r2SCAN with HSE06 band edges run on Sb on amorphous HfO2 (remark: a learned potential made the glass; doubtful) finished: hole barrier = 3.39 eV
r2SCAN+rVV10 with HSE06 band edges run on tetragonal TaP (101)/cubic RbCaF3 (100) Schottky contact (remark: this method failed a lab check: a barrier's change between two metals on one substrate) finished: electron barrier = 2.67 eV, hole barrier = 6.05 eV
r2SCAN+rVV10 run on rhombohedral Ga3PO7 (11-20) on cubic SiC2N4 (100) finished: shortest distance across = 1.61 Å
r2SCAN+rVV10 run on tetragonal Mn3Ga (001) on hexagonal MoS2 (0001) (remark: this method failed a lab check: work of separation) finished: work of separation = 1.20 J/m²
r2SCAN+rVV10 run on orthorhombic Bi2MoO6 (120) on monoclinic Ta2O5 (100) finished: work of separation = 0.969 J/m², shortest distance across = 2.01 Å, interface dipole = -0.821 eV
r2SCAN+rVV10 run on tetragonal Bi2O2Se (103) on cubic Si (110), lattice match 2 finished: work of separation = 1.70 J/m², shortest distance across = 1.65 Å, interface dipole = -0.122 eV
r2SCAN+rVV10 with HSE06 band edges run on orthorhombic Y3TaO7 (110) with a trigonal SnS2 (0001) overlayer finished: valence offset (film less substrate) = -0.298 eV, conduction offset (film less substrate) = -3.08 eV
r2SCAN+rVV10 with HSE06 band edges run on 1L SnO supported on Rh (100) (remark: the sheet didn't stay whole; this method failed a lab check: a barrier's change between two contacts, against spectra) finished: electron barrier = 2.28 eV, hole barrier = 1.70 eV
r2SCAN+rVV10 run on Au (001)/BeO (10−10) (wurtzite type) finished: spacing = 2.56 Å
r2SCAN+rVV10 with HSE06 band edges run on cubic Sc3InN (100)/monoclinic As2Se3 (010) Schottky contact, lattice match 2 (remark: this method failed a lab check: a barrier's change between two metals on one substrate) finished: electron barrier = 0.965 eV, hole barrier = 1.00 eV
r²SCAN run on tetragonal Cr4Al (space group I4/m, No. 87), no spin finished: volume = 12 Å³ per atom
r2SCAN+rVV10 run on hexagonal LaGa2 (10-12) on cubic CoSi (100) finished: work of separation = 2.66 J/m², shortest distance across = 2.55 Å, contact potential = -1.98 eV